Computed values

When C6H8GdNO9S in P-1 is calculated with r2SCAN+rVV10, the average Bader volume per N atom is 14.1 Å3, the average Bader volume per H atom is 3.3 Å3, the average Bader volume per Gd atom is 13.7 Å3, the average Bader volume per C atom is 9.2 Å3, the average Bader volume per O atom is 15.6 Å3 and the average Bader volume per S atom is 3.5 Å3.
We ran DFT (r2SCAN) on CaScAgSn in No. 216 and found that its average Bader volume per Ca atom is 13.7 Å3, its average Bader volume per Sc atom is 13.9 Å3, its average Bader volume per Ag atom is 29.0 Å3 and its average Bader volume per Sn atom is 37.5 Å3.
We ran DFT (r2SCAN) on K3Mg2SbO6 in No. 12 and found that its average Bader volume per K atom is 16.2 Å3, its average Bader volume per Mg atom is 4.9 Å3, its average Bader volume per Sb atom is 9.4 Å3 and its average Bader volume per O atom is 14.7 Å3.
When Ti6Nb5Au in No. 71 is calculated with DFT (r2SCAN), the average Bader volume per Ti atom is 12.0 Å3, the average Bader volume per Nb atom is 21.6 Å3 and the average Bader volume per Au atom is 26.3 Å3.
When Ag9InGa2 in No. 123 is calculated with DFT (r2SCAN), the average Bader volume per Ag atom is 17.7 Å3, the average Bader volume per In atom is 18.2 Å3 and the average Bader volume per Ga atom is 15.7 Å3.
When BaCo(CO3)F2 in P63 is calculated with r2SCAN+U, the average Bader volume per Ba atom is 22.8 Å3, the average Bader volume per Co atom is 9.6 Å3, the average Bader volume per C atom is 2.8 Å3, the average Bader volume per O atom is 12.6 Å3 and the average Bader volume per F atom is 13.8 Å3.
We ran DFT (r2SCAN) on La2Pd2Pt5Sb in No. 127 and found that its average Bader volume per La atom is 18.9 Å3, its average Bader volume per Pd atom is 15.4 Å3, its average Bader volume per Pt atom is 20.5 Å3 and its average Bader volume per Sb atom is 20.7 Å3.
We ran r2SCAN+rVV10 on BaPTe3 in No. 14 and found that its average Bader volume per Ba atom is 29.1 Å3, its average Bader volume per P atom is 19.0 Å3 and its average Bader volume per Te atom is 42.3 Å3.